CoAlBO4 (#62), element: Co
functional: PBEsol+U+V (U and V by linear response)
fundamental gap from Hubbard-corrected PBEsol (PBEsol+U+V): 4.66 eV